Task: estimate the LAK on r2SCAN geometries result for a Ga atom (neighbours O at 1.82, 1.84 and 1.90 Å; nearest metal In at 3.11 Å; 1.85 Å from the defect) with the most spin in its sphere at an O vacancy (charge +1; the missing O was bonded to 2 In and 1 Ga; nearest metals Ga at 1.9 Å, In at 2.1 Å, In at 3.0 Å, Ga at 3.7 Å and Ga at 3.7 Å) in amorphous InGaZnO$_{4}$ (remark: a learned potential made the glass; it may ionize in a larger cell; this form is never the stable one in HSE06).
Answer: integrated s spin density within the atom's PAW sphere 0.104 electrons, α minus β p-electron population in the atom's PAW sphere 0.084 electrons and spin-up minus spin-down d occupation in the atom's PAW sphere 0.005 electrons

Task: estimate the LAK on r2SCAN geometries result for a Ga atom (neighbours O at 1.80, 1.85, 1.85 and 1.88 Å; nearest metal Zn at 2.94 Å; 2.54 Å from the defect) at interstitial H (charge 0; as H on metal; nearest metals Zn at 1.7 Å, Zn at 1.7 Å, Ga at 2.5 Å, Zn at 2.9 Å and In at 3.4 Å) in amorphous In-Ga-Zn oxide (In:Ga:Zn = 1:3:6) (remark: a learned potential made the glass; the structure isn't a minimum in HSE06; this form is never the stable one in HSE06).
Answer: integrated s spin density within the atom's PAW sphere -0.002 electrons, α minus β p-electron population in the atom's PAW sphere -0.004 electrons and spin-up minus spin-down d occupation in the atom's PAW sphere -0.001 electrons

Q: What does LAK on r2SCAN geometries give for an O atom (neighbours Ga at 1.84 Å (which has 4 O), Ga at 1.89 Å (3 O), Zn at 2.14 Å (4 O), Zn at 2.24 Å (5 O); 5.15 Å from the defect) at an O vacancy holding one H (charge 0; as H on metal; the missing O was bonded to 1 In and 3 Ga; nearest metals Ga at 1.8 Å, Ga at 2.0 Å, Ga at 2.4 Å, In at 2.5 Å and Ga at 3.3 Å) in In-Ga-Zn oxide (amorphous, 1:4:1 metal atomic ratio) (remark: a learned potential made the glass; this form is never the stable one in HSE06)?
A: The integrated s spin density within the atom's PAW sphere is 0.004 electrons and the α minus β p-electron population in the atom's PAW sphere is 0.055 electrons.

Q: What does LAK on r2SCAN geometries give for a Ga atom (neighbours O at 1.80, 1.85 and 1.89 Å; nearest metal Ga at 2.83 Å; 1.79 Å from the defect) with the most spin in its sphere at an O vacancy (charge +1; the missing O was bonded to 3 Ga; nearest metals Ga at 1.8 Å, Ga at 1.8 Å, Ga at 2.4 Å, Ga at 3.3 Å and Zn at 3.4 Å) in In-Ga-Zn oxide (amorphous, 1:2:1 metal atomic ratio) (remark: a learned potential made the glass; this form is never the stable one in HSE06)?
A: The integrated s spin density within the atom's PAW sphere is 0.063 electrons, the α minus β p-electron population in the atom's PAW sphere is 0.085 electrons and the spin-up minus spin-down d occupation in the atom's PAW sphere is 0.011 electrons.

Task: estimate the HSE06 on r2SCAN geometries result for a Ga atom (neighbours O at 1.85, 1.88, 1.91, 1.95 and 2.03 Å; nearest metal Ga at 2.85 Å; 5.25 Å from the defect) at an O vacancy holding one H (charge 0; as H on metal; the missing O was bonded to 3 Ga; nearest metals Ga at 1.8 Å, Ga at 2.2 Å, Ga at 2.2 Å, Ga at 3.0 Å and Ga at 3.2 Å) in amorphous Ga$_{2}$O$_{3}$ (remark: a learned potential made the glass; this form is never the stable one in HSE06).
Answer: integrated s spin density within the atom's PAW sphere 0.003 electrons, α minus β p-electron population in the atom's PAW sphere 0.002 electrons and spin-up minus spin-down d occupation in the atom's PAW sphere 0.001 electrons

Q: What does HSE06 on r2SCAN geometries give for a Zn atom (neighbours O at 1.94, 1.97, 1.97 and 2.04 Å; nearest metal Zn at 2.97 Å; 2.79 Å from the defect) at interstitial H (charge 0; as H on metal; nearest metals Zn at 1.8 Å, Zn at 1.9 Å, Zn at 2.2 Å, Zn at 2.6 Å and Zn at 2.8 Å) in amorphous Ga-Zn mixed oxide with a molar Ga-to-Zn ratio of 1:1 (remark: a learned potential made the glass; the structure isn't a minimum in HSE06; this form is never the stable one in HSE06)?
A: The integrated s spin density within the atom's PAW sphere is -0.001 electrons, the α minus β p-electron population in the atom's PAW sphere is -0.001 electrons and the spin-up minus spin-down d occupation in the atom's PAW sphere is 0.000 electrons.

Q: What does DFT-r2SCAN give for an In atom (neighbours O at 2.12, 2.16, 2.20, 2.22, 2.23 and 2.30 Å; nearest metal Zn at 2.89 Å; 4.72 Å from the defect) at an O vacancy (charge +1; the missing O was bonded to 1 In, 2 Ga and 1 Zn; nearest metals Ga at 1.8 Å, Ga at 1.9 Å, In at 2.2 Å, Zn at 2.2 Å and In at 3.7 Å) in In-Ga-Zn oxide (amorphous, 2:1:1 metal atomic ratio) (remark: a learned potential made the glass; this form is never the stable one in HSE06)?
A: The integrated s spin density within the atom's PAW sphere is 0.003 electrons, the α minus β p-electron population in the atom's PAW sphere is 0.001 electrons and the spin-up minus spin-down d occupation in the atom's PAW sphere is 0.001 electrons.

Task: estimate the LAK on r2SCAN geometries result for a Ga atom (neighbours O at 1.87, 1.87 and 1.89 Å; nearest metal Ga at 3.19 Å; 1.9 Å from the defect) with the most spin in its sphere at an O vacancy (charge +1; the missing O was bonded to 1 In and 3 Ga; nearest metals Ga at 1.9 Å, Ga at 2.2 Å, Ga at 2.3 Å, In at 2.5 Å and Ga at 3.4 Å) in amorphous In-Ga mixed oxide with a molar In-to-Ga ratio of 1:5 (remark: a learned potential made the glass; this form is never the stable one in HSE06).
Answer: integrated s spin density within the atom's PAW sphere 0.112 electrons, α minus β p-electron population in the atom's PAW sphere 0.081 electrons and spin-up minus spin-down d occupation in the atom's PAW sphere 0.010 electrons

Task: estimate the LAK on r2SCAN geometries result for an In atom (neighbours O at 2.13, 2.17, 2.28, 2.29 and 2.30 Å; nearest metal Ga at 3.08 Å; 1.85 Å from the defect) with the most spin in its sphere at an O vacancy (charge +1; the missing O was bonded to 2 In and 2 Zn; nearest metals In at 1.9 Å, In at 2.3 Å, Zn at 2.3 Å, Zn at 2.4 Å and Zn at 3.4 Å) in In-Ga-Zn oxide (amorphous, 1:3:2 metal atomic ratio) (remark: a learned potential made the glass; this form is never the stable one in HSE06).
Answer: integrated s spin density within the atom's PAW sphere 0.128 electrons, α minus β p-electron population in the atom's PAW sphere 0.064 electrons and spin-up minus spin-down d occupation in the atom's PAW sphere -0.001 electrons

Q: What does DFT-r2SCAN give for an O atom (neighbours Ga at 1.89 Å (which has 4 O), Zn at 2.07 Å (5 O), In at 2.21 Å (6 O), In at 2.34 Å (4 O); 3.55 Å from the defect) at an O vacancy holding one H (charge 0; as H on metal; the missing O was bonded to 1 In and 3 Zn; nearest metals Zn at 1.7 Å, In at 1.9 Å, Zn at 2.1 Å, Zn at 2.6 Å and Zn at 3.5 Å) in amorphous In-Ga-Zn oxide (In:Ga:Zn = 1:1:2) (remark: a learned potential made the glass; it may ionize in a larger cell; this form is never the stable one in HSE06)?
A: The integrated s spin density within the atom's PAW sphere is 0.009 electrons and the α minus β p-electron population in the atom's PAW sphere is 0.050 electrons.

Task: estimate the HSE06 on r2SCAN geometries result for an In atom (neighbours O at 2.08, 2.13, 2.14 and 2.15 Å; nearest metal Ga at 3.08 Å; 1.92 Å from the defect) at an O vacancy (charge +1; the missing O was bonded to 4 In; nearest metals In at 1.9 Å, In at 2.1 Å, In at 2.3 Å, In at 2.8 Å and Zn at 3.8 Å) in In-Ga-Zn oxide (amorphous, 3:1:1 metal atomic ratio) (remark: a learned potential made the glass; the structure isn't a minimum in HSE06; this form is never the stable one in HSE06).
Answer: integrated s spin density within the atom's PAW sphere 0.035 electrons, α minus β p-electron population in the atom's PAW sphere 0.029 electrons and spin-up minus spin-down d occupation in the atom's PAW sphere 0.013 electrons

Task: estimate the HSE06 on r2SCAN geometries result for a Ga atom (neighbours O at 1.83, 1.84, 1.86 and 1.88 Å; nearest metal Zn at 3.03 Å; 4.47 Å from the defect) at an O vacancy (charge +1; the missing O was bonded to 2 Ga and 1 Zn; nearest metals Ga at 1.6 Å, Zn at 2.0 Å, Ga at 2.5 Å, Zn at 2.9 Å and Ga at 3.1 Å) in amorphous Ga-Zn oxide (Ga:Zn = 2:1) (remark: a learned potential made the glass; this form is never the stable one in HSE06).
Answer: integrated s spin density within the atom's PAW sphere 0.004 electrons, α minus β p-electron population in the atom's PAW sphere 0.004 electrons and spin-up minus spin-down d occupation in the atom's PAW sphere 0.001 electrons

Task: estimate the HSE06 on r2SCAN geometries result for an O atom (neighbours Zn at 1.83 Å (which has 3 O), Zn at 1.89 Å (4 O), Zn at 1.94 Å (4 O), Zn at 2.25 Å (5 O); 2.66 Å from the defect) at interstitial H (charge 0; as H on metal; nearest metals Zn at 1.7 Å, Zn at 1.8 Å, Zn at 3.0 Å, Zn at 3.1 Å and Zn at 3.3 Å) in amorphous Ga-Zn mixed oxide with a molar Ga-to-Zn ratio of 1:5 (remark: a learned potential made the glass; this form is never the stable one in HSE06).
Answer: integrated s spin density within the atom's PAW sphere 0.003 electrons and α minus β p-electron population in the atom's PAW sphere 0.147 electrons

Task: estimate the DFT-r2SCAN result for an O atom (neighbours Ga at 1.83 Å (which has 4 O), Zn at 1.93 Å (5 O), In at 2.09 Å (4 O); 3.13 Å from the defect) at an O vacancy (charge +1; the missing O was bonded to 3 In; nearest metals In at 2.0 Å, In at 2.1 Å, In at 2.5 Å, Zn at 3.4 Å and Ga at 3.5 Å) in amorphous In-Ga-Zn oxide (In:Ga:Zn = 2:3:1) (remark: a learned potential made the glass; this form is never the stable one in HSE06).
Answer: integrated s spin density within the atom's PAW sphere 0.004 electrons and α minus β p-electron population in the atom's PAW sphere 0.050 electrons

Q: What does LAK on r2SCAN geometries give for an In atom (neighbours O at 2.06, 2.11, 2.14, 2.17 and 2.30 Å; nearest metal Ga at 2.92 Å; 2.34 Å from the defect) at an O vacancy (charge +1; the missing O was bonded to 3 In and 1 Ga; nearest metals Ga at 2.1 Å, In at 2.1 Å, In at 2.3 Å, In at 2.5 Å and Ga at 3.3 Å) in amorphous In-Ga mixed oxide with a molar In-to-Ga ratio of 1:1 (remark: a learned potential made the glass; this form is never the stable one in HSE06)?
A: The integrated s spin density within the atom's PAW sphere is 0.010 electrons, the α minus β p-electron population in the atom's PAW sphere is 0.008 electrons and the spin-up minus spin-down d occupation in the atom's PAW sphere is 0.005 electrons.

Task: estimate the DFT-r2SCAN result for an O atom (neighbours Zn at 1.93 Å (which has 3 O), In at 2.06 Å (5 O), Zn at 2.08 Å (4 O); 2.64 Å from the defect) at an O vacancy (charge +1; the missing O was bonded to 3 In and 1 Zn; nearest metals Zn at 1.8 Å, In at 2.1 Å, In at 2.1 Å, In at 2.9 Å and In at 3.1 Å) in amorphous In-Zn oxide (In:Zn = 1:1) (remark: a learned potential made the glass; it may ionize in a larger cell; this form is never the stable one in HSE06).
Answer: integrated s spin density within the atom's PAW sphere 0.004 electrons and α minus β p-electron population in the atom's PAW sphere 0.069 electrons

Task: estimate the LAK on r2SCAN geometries result for an O atom (neighbours Zn at 1.90 Å (which has 3 O), Zn at 1.95 Å (4 O), In at 2.08 Å (5 O); 2.34 Å from the defect) at interstitial H (charge 0; as H on metal; nearest metals Zn at 1.7 Å, Zn at 1.9 Å, In at 2.1 Å, In at 2.7 Å and Zn at 3.1 Å) in amorphous In-Zn mixed oxide with a molar In-to-Zn ratio of 1:3 (remark: a learned potential made the glass; the structure isn't a minimum in HSE06; this form is never the stable one in HSE06).
Answer: integrated s spin density within the atom's PAW sphere 0.004 electrons and α minus β p-electron population in the atom's PAW sphere 0.096 electrons

Q: What does HSE06 on r2SCAN geometries give for an O atom (neighbours Ga at 1.86 Å (which has 4 O), Ga at 1.93 Å (4 O), Zn at 2.11 Å (4 O); 2.71 Å from the defect) at an O vacancy (charge +1; the missing O was bonded to 3 Ga; nearest metals Ga at 1.9 Å, Ga at 2.1 Å, Ga at 2.2 Å, Zn at 2.9 Å and Ga at 3.0 Å) in amorphous Ga-Zn mixed oxide with a molar Ga-to-Zn ratio of 5:1 (remark: a learned potential made the glass; it may ionize in a larger cell; this form is never the stable one in HSE06)?
A: The integrated s spin density within the atom's PAW sphere is 0.016 electrons and the α minus β p-electron population in the atom's PAW sphere is 0.043 electrons.

Task: estimate the DFT-r2SCAN result for an H atom (neighbours Zn at 1.68 Å (which has 4 O), Ga at 1.99 Å (4 O); nearest O at 2.15 and 2.41 Å) with the most spin in its sphere at interstitial H (charge 0; as H on metal; nearest metals Zn at 1.7 Å, Ga at 2.0 Å, In at 2.9 Å, In at 3.0 Å and Ga at 3.2 Å) in In-Ga-Zn oxide (amorphous, 2:1:2 metal atomic ratio) (remark: a learned potential made the glass; the structure isn't a minimum in HSE06; this form is never the stable one in HSE06).
Answer: integrated s spin density within the atom's PAW sphere 0.198 electrons

Q: What does LAK on r2SCAN geometries give for an H atom (neighbours Ga at 1.63 Å (which has 3 O), In at 2.06 Å (5 O); nearest O at 2.64 and 2.65 Å) at an O vacancy holding one H (charge 0; as H on metal; the missing O was bonded to 2 In and 1 Ga; nearest metals Ga at 1.8 Å, In at 2.2 Å, In at 2.3 Å, Ga at 3.0 Å and Ga at 3.4 Å) in amorphous In-Ga mixed oxide with a molar In-to-Ga ratio of 1:2 (remark: a learned potential made the glass; this form is never the stable one in HSE06)?
A: The integrated s spin density within the atom's PAW sphere is 0.015 electrons.